At the HSE12s level, Sn2Si3 (#8) shows a theoretical band gap of 0.33 eV.
At the HSE06 level, IrRhZn4Si2 (#187) shows a theoretical band gap of 0.00 eV.
At the RS-DDH level, In2BiSbS6 (Pmn21) (+1.5% biaxial strain in the (100) plane, other dimensions held) shows a theoretical band gap of 2.42 eV.
According to HISS, half-Heusler CoNbSb (#216) (cell parameters taken from CoZnSb) has a theoretical band gap of 0.00 eV.
At the HSE06 level, Pb4CdSTe4 (R-3m) (-0.8% biaxial strain in the (0001) plane) shows a theoretical band gap of 0.79 eV.
According to HSE06, rutile-type zirconium dioxide (+2% (001) biaxial strain) has a theoretical band gap of 5.07 eV. In the lab, unstrained ZrO2 (phase not stated) shows a band gap of 5.8 eV (indirect).
According to PBEsol+DMFT, CuNiO2 (#12) (remark: doubtful: differences from other cells or methods may come from unequal k-meshes, smearings or other settings) has a theoretical band gap of 0.00 eV. As measured, CuNiO2 (phase not stated) has a band gap of 2.4 eV (sol-gel film, grain size 115 nm).
According to rVV10, Hg2Te2Se3S (#8) (+0.75% (001) biaxial strain) has a theoretical band gap of 0.17 eV.